Relaxed structures from a DFT study of Mo(PhEt)2 adsorbed on Mo(321) precovered with 7.8 H per nm²

They can include metastable forms and reference structures, such as a clean host or a free molecule. Learned potentials proposed many of the starting structures, and made any amorphous part.

A slab (C16H33Mo100), relaxed in rev-vdW-DF2 with the first 45 atoms held:
149
Lattice="13.6343 0 0 -5.9991 12.2436 0 0 0 27.5" pbc="T T F"
Mo 0 0 6
Mo 2.363 1.36 6
Mo 4.727 2.721 6
Mo 7.09 4.081 6
Mo 9.453 5.442 6
Mo -1.818 6.802 6
Mo 0.545 8.162 6
Mo 2.909 9.523 6
Mo 5.272 10.883 6
Mo 9.271 0.291 6.841
Mo 11.635 1.652 6.841
Mo 0.364 3.012 6.841
Mo 2.727 4.373 6.841
Mo 5.09 5.733 6.841
Mo 7.453 7.093 6.841
Mo -3.818 8.454 6.841
Mo -1.454 9.814 6.841
Mo 0.909 11.175 6.841
Mo 4.908 0.583 7.683
Mo 7.272 1.943 7.683
Mo 9.635 3.304 7.683
Mo -1.636 4.664 7.683
Mo 0.727 6.025 7.683
Mo 3.09 7.385 7.683
Mo 5.454 8.745 7.683
Mo 7.817 10.106 7.683
Mo -3.454 11.466 7.683
Mo 0.545 0.875 8.525
Mo 2.909 2.235 8.525
Mo 5.272 3.595 8.525
Mo 7.635 4.956 8.525
Mo 9.998 6.316 8.525
Mo -1.272 7.677 8.525
Mo 1.091 9.037 8.525
Mo 3.454 10.397 8.525
Mo 5.817 11.758 8.525
Mo 9.817 1.166 9.366
Mo 12.18 2.526 9.366
Mo 0.909 3.887 9.366
Mo 3.272 5.247 9.366
Mo 5.636 6.608 9.366
Mo 7.999 7.968 9.366
Mo -3.272 9.328 9.366
Mo -0.909 10.689 9.366
Mo 1.454 12.049 9.366
Mo 3.085 0.114 10.209
Mo 5.464 1.474 10.221
Mo 7.825 2.834 10.227
Mo 10.185 4.195 10.213
Mo -1.098 5.553 10.219
Mo 1.273 6.911 10.226
Mo 3.629 8.275 10.226
Mo 5.993 9.626 10.216
Mo -5.28 10.993 10.194
Mo 12.373 0.4 11.045
Mo 4.024 11.3 11.034
Mo 1.094 1.769 11.078
Mo 3.465 3.138 11.07
Mo 5.841 4.505 11.06
Mo 8.219 5.86 11.063
Mo -3.059 7.221 11.068
Mo -0.708 8.587 11.072
Mo 1.654 9.958 11.067
Mo 8.014 0.697 11.89
Mo 10.407 2.047 11.864
Mo -0.882 3.403 11.89
Mo 1.457 4.791 11.863
Mo 3.824 6.122 11.89
Mo 6.189 7.485 11.898
Mo 8.563 8.854 11.906
Mo -2.735 10.216 11.875
Mo -0.414 11.576 11.909
Mo 8.412 3.671 12.748
Mo 6.568 10.476 12.716
Mo -4.719 11.84 12.7
Mo 3.647 0.996 12.757
Mo 6.02 2.285 12.786
Mo 10.786 5.045 12.791
Mo -0.49 6.374 12.785
Mo 1.844 7.757 12.787
Mo 4.217 9.108 12.754
Mo 3.953 4.03 13.481
Mo 6.328 5.337 13.509
Mo -2.507 8.054 13.512
Mo -0.175 9.439 13.495
Mo 2.145 10.811 13.471
Mo 12.931 1.19 13.647
Mo 1.651 2.643 13.555
Mo 8.698 6.692 13.567
Mo 4.546 12.218 13.571
H 3.898 10.431 14.207
Mo 6.185 0.184 14.319
Mo 8.604 1.485 14.316
Mo 10.922 2.995 14.282
H 5.664 3.597 14.268
Mo -0.267 4.206 14.334
H 8.044 4.929 14.276
Mo 2.02 5.618 14.337
H 10.439 6.31 14.312
Mo 4.349 6.95 14.335
H -0.811 7.697 14.298
Mo 6.679 8.251 14.274
H 1.528 9.056 14.288
Mo -4.643 9.663 14.286
Mo -2.23 11.138 14.452
H 7.161 10.084 14.678
H -2.872 9.308 14.931
Mo 1.651 0.485 15.105
H 8.401 7.961 15.146
C 11.742 0.172 15.639
H 7.409 0.849 15.613
H 0.696 5.203 15.643
H 5.451 7.816 15.633
H 3.123 6.41 15.675
C 12.826 1.143 15.846
C 10.33 0.532 15.89
H 6.003 11.379 15.872
H 4.201 2.176 16.053
C -1.221 2.553 16.073
C 4.66 0.033 16.206
C 3.78 1.206 16.331
C 10.03 1.933 16.263
H 5.738 0.218 16.449
H -0.424 3.232 16.445
H 3.758 11.996 16.401
H 0.002 0.775 16.52
C 11.079 2.884 16.502
C -1.876 10.998 16.645
H 9.078 2.138 16.775
H -2.141 4.954 16.915
H -1.219 10.165 16.896
H 2.143 3.287 17.024
H 9.785 4.519 17.022
C -3.259 10.968 17.006
C 2.601 1.189 17.103
H -3.712 9.999 17.233
C 10.803 4.163 17.258
C -3.975 12.142 17.357
C 2.074 2.45 17.742
H 1.007 2.325 17.993
H -4.881 12.046 17.96
H 3.916 2.98 18.782
C 10.956 3.962 18.773
C 2.857 2.801 19.016
H -1.654 3.646 19.024
H 10.264 3.191 19.14
H 10.745 4.897 19.311
H 2.452 3.711 19.481
H 2.804 1.984 19.751

A slab (C16H33Mo100), relaxed in rev-vdW-DF2 with the first 45 atoms held:
149
Lattice="13.6343 0 0 -5.9991 12.2436 0 0 0 27.5" pbc="T T F"
Mo 0 0 6
Mo 2.363 1.36 6
Mo 4.727 2.721 6
Mo 7.09 4.081 6
Mo 9.453 5.442 6
Mo -1.818 6.802 6
Mo 0.545 8.162 6
Mo 2.909 9.523 6
Mo 5.272 10.883 6
Mo 9.271 0.291 6.841
Mo 11.635 1.652 6.841
Mo 0.364 3.012 6.841
Mo 2.727 4.373 6.841
Mo 5.09 5.733 6.841
Mo 7.453 7.093 6.841
Mo -3.818 8.454 6.841
Mo -1.454 9.814 6.841
Mo 0.909 11.175 6.841
Mo 4.908 0.583 7.683
Mo 7.272 1.943 7.683
Mo 9.635 3.304 7.683
Mo -1.636 4.664 7.683
Mo 0.727 6.025 7.683
Mo 3.09 7.385 7.683
Mo 5.454 8.745 7.683
Mo 7.817 10.106 7.683
Mo -3.454 11.466 7.683
Mo 0.545 0.875 8.525
Mo 2.909 2.235 8.525
Mo 5.272 3.595 8.525
Mo 7.635 4.956 8.525
Mo 9.998 6.316 8.525
Mo -1.272 7.677 8.525
Mo 1.091 9.037 8.525
Mo 3.454 10.397 8.525
Mo 5.817 11.758 8.525
Mo 9.817 1.166 9.366
Mo 12.18 2.526 9.366
Mo 0.909 3.887 9.366
Mo 3.272 5.247 9.366
Mo 5.636 6.608 9.366
Mo 7.999 7.968 9.366
Mo -3.272 9.328 9.366
Mo -0.909 10.689 9.366
Mo 1.454 12.049 9.366
Mo 3.084 0.117 10.217
Mo 5.459 1.473 10.224
Mo 7.819 2.834 10.231
Mo 10.18 4.197 10.218
Mo -1.103 5.551 10.219
Mo 1.272 6.906 10.221
Mo 3.629 8.272 10.221
Mo 5.995 9.627 10.219
Mo -5.276 10.993 10.19
Mo 12.376 0.402 11.034
Mo 4.015 11.3 11.025
Mo 1.093 1.768 11.084
Mo 3.463 3.137 11.074
Mo 5.837 4.502 11.061
Mo 8.211 5.869 11.07
Mo -3.058 7.225 11.07
Mo -0.704 8.575 11.061
Mo 1.659 9.951 11.063
Mo 8.008 0.691 11.895
Mo 10.398 2.048 11.866
Mo -0.888 3.408 11.892
Mo 1.451 4.789 11.86
Mo 3.829 6.12 11.885
Mo 6.185 7.483 11.875
Mo 8.557 8.863 11.907
Mo -2.719 10.209 11.87
Mo -0.406 11.574 11.908
Mo 8.408 3.662 12.749
Mo 6.578 10.471 12.697
Mo -4.718 11.821 12.73
Mo 3.638 0.974 12.769
Mo 6.023 2.289 12.81
Mo 10.779 5.05 12.789
Mo -0.498 6.387 12.785
Mo 1.855 7.74 12.775
Mo 4.238 9.093 12.762
Mo 3.957 4.034 13.476
Mo 6.333 5.356 13.508
Mo 8.679 6.726 13.532
Mo -2.563 8.088 13.541
Mo -0.148 9.403 13.493
Mo 2.183 10.791 13.454
Mo 12.92 1.194 13.638
Mo 1.639 2.649 13.559
Mo 4.559 12.202 13.554
H 3.927 10.415 14.213
Mo 6.183 0.214 14.333
Mo 8.593 1.446 14.326
Mo 10.906 2.996 14.277
H 5.668 3.623 14.276
Mo -0.288 4.22 14.331
H 8.052 4.947 14.257
Mo 2.025 5.621 14.329
H 10.404 6.319 14.306
Mo 4.371 6.96 14.338
H -0.842 7.7 14.3
Mo 6.725 8.295 14.325
H 1.555 9.032 14.271
Mo -4.645 9.685 14.274
Mo -2.207 11.127 14.489
H -0.415 10.601 14.944
H -2.89 9.319 15.038
Mo 1.566 0.574 15.127
C 11.756 0.164 15.613
H 7.484 0.66 15.629
H 0.682 5.229 15.622
H 7.658 9.384 15.582
H 3.138 6.395 15.665
H 5.49 7.776 15.656
C 12.819 1.159 15.828
H 6.043 11.378 15.849
C 10.338 0.504 15.872
H 3.97 2.44 15.965
C 4.507 0.319 16.146
C -1.249 2.562 16.069
C 3.584 1.459 16.258
C 10.019 1.896 16.26
H 5.581 0.58 16.363
H -0.463 3.251 16.444
H 3.779 11.957 16.38
H -0.016 0.794 16.524
C 11.048 2.866 16.503
C -1.937 11.291 16.703
H 9.064 2.079 16.776
H -2.209 4.941 16.929
H 1.911 3.494 16.997
H 9.724 4.477 17.025
H -1.222 10.543 17.045
C 2.454 1.42 17.104
C -3.299 11.207 17.121
C 10.746 4.137 17.263
C 1.951 0.118 17.434
H -3.699 10.231 17.405
C 1.91 2.674 17.736
H 0.863 2.513 18.047
H 1.056 0.014 18.052
H 3.784 3.298 18.661
C 10.895 3.93 18.778
C 2.746 3.086 18.957
H -1.713 3.628 19.034
H 10.212 3.147 19.139
H 10.667 4.859 19.32
H 2.333 3.994 19.42
H 2.763 2.288 19.714
